Simulation summary

[r²SCAN] Cu1 Sc6 Se1 Te1 (space group P-6): density = 4.768 g/cm³, mean distance to the nearest neighbour = 2.803 Å, lattice constant a = 7.640 Å, lattice constant c = 3.719 Å, mean distance from Te to its 9 nearest neighbours = 3.018 Å, mean distance from Se to its 9 nearest neighbours = 2.920 Å
[PBEsol] N1 Ti2 V2 (space group P4/mmm): density = 5.464 g/cm³, mean distance to the nearest neighbour = 2.147 Å, mean distance from Ti to its 2 nearest neighbours = 2.049 Å, mean distance from V to its 2 nearest neighbours = 2.360 Å
[PBEsol] Pb8Cd2TeS3Se6 (space group Pm): density = 8.014 g/cm³, mean distance to the nearest neighbour = 2.937 Å, lattice constant a = 7.313 Å, lattice constant b = 4.236 Å, lattice constant c = 17.43 Å, β of the conventional cell = 98.13 °
[r²SCAN] B4AlSbP2As2 (space group Imm2): density = 4.466 g/cm³, mean distance to the nearest neighbour = 2.066 Å, lattice constant a = 3.298 Å, lattice constant b = 18.62 Å, lattice constant c = 4.888 Å, mean distance from P to its 2 nearest neighbours = 1.965 Å
[r²SCAN] Ag2 C2 N2 S1 Te1 (space group Pmn21): density = 3.838 g/cm³, mean distance to the nearest neighbour = 1.600 Å, lattice constant a = 4.519 Å, lattice constant b = 7.215 Å, lattice constant c = 11.34 Å, mean distance from S to its nearest neighbour = 1.650 Å
[r²SCAN] Ca1 Nb2 O8 Zr1 (space group I-4m2): density = 4.441 g/cm³, mean distance to the nearest neighbour = 1.907 Å, lattice constant a = 7.151 Å, lattice constant c = 6.509 Å, mean distance from Nb to its 4 nearest neighbours = 1.843 Å
[r²SCAN] In8 S2 Se1 Te1 (space group Cm): density = 6.071 g/cm³, mean distance to the nearest neighbour = 2.849 Å, lattice constant a = 12.74 Å, lattice constant b = 4.139 Å, lattice constant c = 12.34 Å, β of the conventional cell = 90.21 °
[r²SCAN] CuNiV2O7 (space group Cc): density = 3.859 g/cm³, mean distance to the nearest neighbour = 1.736 Å, lattice constant a = 7.622 Å, lattice constant b = 7.997 Å, lattice constant c = 10.12 Å, β of the conventional cell = 110.4 °